Computed values

crystal	case	functional	remark	result
Ruddlesden-Popper form of Sr4Zr3O10	coherently strained (001) film, biaxial ε∥ = 0%, P21/c symmetry	DFT-LDA	not checked against measurements; the Ruddlesden-Popper cell can't hold tilts that may lower it	energy of the strained cell relative to the stress-free cell 0.7 meV per formula unit; average biaxial stress (+ tensile, − compressive) 0.0 GPa
KTaO3 (perovskite)	(111) film at 0% biaxial strain, space group Pm-3m	r2SCAN+rVV10	not checked against measurements	energy of the strained cell relative to the stress-free cell -0.3 meV per formula unit; average biaxial stress (+ tensile, − compressive) 0.0 GPa
perovskite SrTiO3 with 4 Sr replaced by Ba in a supercell of 8 formula units	one quasi-random cell, (111) film clamped to the lattice of SrRuO3, space group Cc	DFT (PBEsol)	not checked against measurements; for one orientation of the dopants	energy of the strained cell relative to the stress-free cell 12.5 meV per formula unit; average biaxial stress (+ tensile, − compressive) -3.5 GPa; imposed biaxial strain (positive values are tensile) -1.04 %